Calculated properties

At the r2SCAN+rVV10 level, monoclinic Rb2GeS3 in C2/m shows a D_calc of 3.14 g/cm3 and a cohesive energy per atom of 3.62 eV per atom.

At the r2SCAN+rVV10 level, Ga5BiP4 in I-4 shows a D_calc of 5.17 g/cm3, an E_hull (compound itself excluded from the hull) of 50 meV/atom and a cohesive energy per atom of 3.55 eV per atom.

According to r2SCAN, orthorhombic RhAl2Si in Pnma (no spin) has a D_calc of 5.03 g/cm3, a cohesive energy per atom of 4.87 eV per atom and a DOS at E_F of 0.224 per eV per atom.

At the r2SCAN level, rhombohedral PdHfF6 in R-3 shows a D_calc of 5.45 g/cm3, an E_hull (compound itself excluded from the hull) of 36 meV/atom and a cohesive energy per atom of 5.01 eV per atom.

At the r2SCAN level, cubic MnCu3 in Pm-3m shows a D_calc of 8.23 g/cm3, an E_hull (compound itself excluded from the hull) of 51 meV/atom, a cohesive energy per atom of 3.72 eV per atom and a DOS at E_F of 0.45 per eV per atom.

According to r2SCAN, rhombohedral BaTh3ON4 in R3m has a D_calc of 9.29 g/cm3, an E_hull (compound itself excluded from the hull) of 27 meV/atom and a cohesive energy per atom of 6.67 eV per atom.

At the r2SCAN+rVV10 level, monoclinic InTaS4 in P2/m shows a D_calc of 5.31 g/cm3, an E_hull (compound itself excluded from the hull) of 74 meV/atom and a cohesive energy per atom of 4.75 eV per atom.

According to r2SCAN, hexagonal WMo2N3 in P6_3/mcm has a D_calc of 11.51 g/cm3, an E_hull (compound itself excluded from the hull) of 65 meV/atom, a cohesive energy per atom of 6.07 eV per atom and a DOS at E_F of 0.33 per eV per atom.

At the r2SCAN level, rhombohedral TiW8Mn in R-3m shows a D_calc of 16.74 g/cm3, an E_hull (compound itself excluded from the hull) of 73 meV/atom, a cohesive energy per atom of 7.15 eV per atom and a DOS at E_F of 0.52 per eV per atom.

At the r2SCAN+rVV10 level, Sc3AsSe6 in C2/m shows a D_calc of 4.64 g/cm3, an E_hull (compound itself excluded from the hull) of 72 meV/atom and a cohesive energy per atom of 4.64 eV per atom.

According to r2SCAN, rhombohedral PbZnO3 in R-3 has a D_calc of 8.68 g/cm3, an E_hull (compound itself excluded from the hull) of 39 meV/atom and a cohesive energy per atom of 3.76 eV per atom.

According to r2SCAN+U, monoclinic Fe8Ti3O18 in Cm has a D_calc of 4.04 g/cm3 and an E_hull (compound itself excluded from the hull) of 99 meV/atom.

According to r2SCAN+rVV10, CoBTe3 in P-3m1 has a D_calc of 6.78 g/cm3, an E_hull (compound itself excluded from the hull) of 100 meV/atom, a cohesive energy per atom of 3.78 eV per atom and a DOS at E_F of 0.31 per eV per atom.

According to r2SCAN, orthorhombic V2P in Pnma has a D_calc of 5.86 g/cm3, an E_hull (compound itself excluded from the hull) of -9 meV/atom, a cohesive energy per atom of 5.11 eV per atom and a DOS at E_F of 0.64 per eV per atom.

According to r2SCAN, monoclinic ZrTi2C in Cm has a D_calc of 5.31 g/cm3, an E_hull (compound itself excluded from the hull) of 27 meV/atom, a cohesive energy per atom of 6.21 eV per atom and a DOS at E_F of 0.55 per eV per atom.

At the r2SCAN level, monoclinic CaFeC2 in Cc shows a D_calc of 3.89 g/cm3 and a cohesive energy per atom of 5.54 eV per atom.